Calculated properties

With DFT (r2SCAN), we obtain for In3GaN4 (indium gallium nitride) [Pm, No. 6] (+3% strain applied along the [010] axis) a calculated band gap of 0.32 eV.